First-principles data

Task: estimate the DFT-HSE06 result for a neutral Si antisite on the Ru site (Si(Ru)) in zirconium molybdenum ruthenium silicide Zr3MoRu2Si3 in Cm, no. 8 (27-atom cell).
Answer: density of states within about 0.4 eV of the Fermi level 0.270 states/eV per atom

Task: estimate the optB86b-vdW result for Te replacing Se (Te(Se)) in Bi3SeS3 in P21/m, no. 11 (1 in 4).
Answer: density of states within about 0.4 eV of the Fermi level 0.269 states/eV per atom

Task: estimate the DFT-HSE06 result for a neutral Sb interstitial (Sb(i)) in lanthanum palladium bismuth antimonide La2Pd4BiSb3 in P-4m2, no. 115 (30-atom cell).
Answer: density of states within about 0.4 eV of the Fermi level 0.342 states/eV per atom

Task: estimate the DFT-PBEsol result for intermetallic RuRh2Pt6 in C2/m, no. 12.
Answer: density of states within about 0.4 eV of the Fermi level 1.461 states/eV per atom

Q: What does rev-vdW-DF2 give for delta-Al3Ni2?
A: The density of states within about 0.4 eV of the Fermi level is 0.286 states/eV per atom.

Task: estimate the DFT-PBEsol result for the tantalum silicide TaSi2 in P3212, no. 153.
Answer: density of states within about 0.4 eV of the Fermi level 0.308 states/eV per atom

Q: What does DFT-PBEsol give for intermetallic MgPt2 in I41/amd, no. 141?
A: The density of states within about 0.4 eV of the Fermi level is 0.478 states/eV per atom.

Task: estimate the HISS result for P replacing As (P(As)) in protactinium arsenide Pa3As4 in I-43d, no. 220 (1 in 16).
Answer: density of states within about 0.4 eV of the Fermi level 0.818 states/eV per atom

Q: What does optB88-vdW give for a neutral Pd antisite on the Te site (Pd(Te)) (site 3 of 3) in palladium tantalum telluride PdTa2Te6 in C2/m, no. 12 (27-atom cell)?
A: The density of states within about 0.4 eV of the Fermi level is 0.350 states/eV per atom.

Q: What does DFT (LDA) give for Cl replacing O (Cl(O)) (6-fold site) in sodium magnesium iridium oxide Na2MgIrO4 in P2/m, no. 10 (1 in 16)?
A: The density of states within about 0.4 eV of the Fermi level is 0.459 states/eV per atom, the net spin moment of the cell is 0.035 μB and the largest spin moment on one atom is 0.012 μB.

Task: estimate the DFT-r2SCAN result for P replacing N (P(N)) (site 1 of 3) in Zr7C2N5 in P-1, no. 2 (1 in 10).
Answer: density of states within about 0.4 eV of the Fermi level 0.295 states/eV per atom

Task: estimate the vdW-DF-C09 result for ordered BaIrSn0.5Si0.5 in P4mm, no. 99.
Answer: density of states within about 0.4 eV of the Fermi level 0.565 states/eV per atom

Task: estimate the vdW-DF3-opt2 result for Ta2CN in P-6m2.
Answer: density of states within about 0.4 eV of the Fermi level 0.502 states/eV per atom

Q: What does DFT-r2SCAN give for LuPd2Si in Pnma?
A: The density of states within about 0.4 eV of the Fermi level is 0.355 states/eV per atom.

Q: What does optB88-vdW give for Ag replacing W (Ag(W)) in alpha-WP2 (10% Ag)?
A: The density of states within about 0.4 eV of the Fermi level is 0.376 states/eV per atom.

Task: estimate the DFT-PBEsol result for a neutral Ni monovacancy (V(Ni)) (site 2 of 2) in intermetallic CrRhNi2 in F222, no. 22 (32-atom cell).
Answer: density of states within about 0.4 eV of the Fermi level 1.254 states/eV per atom and largest spin moment on one atom 1.439 μB

Q: What does DFT-PBEsol give for a neutral F interstitial (F(i)) in nickel rhodium fluoride NiRhF6 in R-3, no. 148 (32-atom cell)?
A: The density of states within about 0.4 eV of the Fermi level is 0.593 states/eV per atom, the spin polarisation near the Fermi level is -41.32 %, the net spin moment of the cell is 10.91 μB and the largest spin moment on one atom is 1.745 μB.

Q: What does DFT-PBEsol give for intermetallic Ni3Au5 in Cmmm, no. 65?
A: The density of states within about 0.4 eV of the Fermi level is 1.402 states/eV per atom, the spin polarisation near the Fermi level is -12.45 % and the largest spin moment on one atom is 0.129 μB.

Task: estimate the r²SCAN+rVV10 result for Sb replacing Te (Sb(Te)) in tin telluride SnTe2 in C2/m, no. 12 (1 in 16).
Answer: density of states within about 0.4 eV of the Fermi level 0.504 states/eV per atom

Q: What does SOGGA give for a neutral Pd antisite on the Sn site (Pd(Sn)) in a sheet of palladium tin telluride Pd5SnTe2 (32-atom cell)?
A: The density of states within about 0.4 eV of the Fermi level is 0.578 states/eV per atom.

Q: What does r²SCAN+rVV10 give for a neutral Sc monovacancy (V(Sc)) (8-fold site) in intermetallic Sc4NiCu3 in P4/mmm, no. 123 (32-atom cell)?
A: The density of states within about 0.4 eV of the Fermi level is 0.704 states/eV per atom.

Q: What does SOGGA give for Mo replacing Ti (Mo(Ti)) in intermetallic Ti3Ir2In3 in P-62m, no. 189 (1 in 9)?
A: The density of states within about 0.4 eV of the Fermi level is 0.544 states/eV per atom.

Task: estimate the BEEF-vdW result for Gd replacing Nb (Gd(Nb)) in niobium sulfide Nb3S4 in P63/m, no. 176 (1 in 12).
Answer: density of states within about 0.4 eV of the Fermi level 0.391 states/eV per atom, spin polarisation near the Fermi level -0.77 %, net spin moment of the cell 6.898 μB and largest spin moment on one atom 6.717 μB

Q: What does r²SCAN+SOC give for Sn replacing Bi (Sn(Bi)) in copper bismuth phosphide Cu4BiP10 in R3m, no. 160 (1 in 4)?
A: The density of states within about 0.4 eV of the Fermi level is 0.132 states/eV per atom.